Computed values

With GGA-PBEsol, we obtain for BaRh3Ge2 [Imma] a heat of formation of -0.69 eV atom⁻¹.
Calculations on Bi4Sb2S9 [C2/c] with r2SCAN+rVV10 yield a heat of formation of -0.33 eV atom⁻¹.
With HSE, we obtain for CaLu₂O₄ [Pnma] a calculated band-gap energy of 5.38 eV.
With r²SCAN, we obtain for Ti₃InC₂ MAX phase an average volume per atom of 13.4 Å^3/atom.
With GGA-PBEsol, we obtain for BaScO₃ [Pm3̄m] a heat of formation of -2.88 eV atom⁻¹.
Calculations on TaNi₂TeSe [Pnma] with r2SCAN+rVV10 yield a calculated band-gap energy of 0.00 eV.
With r2SCAN+rVV10, we obtain for the (001) surface plane of Ag₂HgSiTeS₃ [Cm] (remark: may be polar) a surface energy of 0.92 J m-2.
Calculations on zircon-type YAsO4 [I41/amd] with r²SCAN yield a calculated direct band gap of 4.87 eV.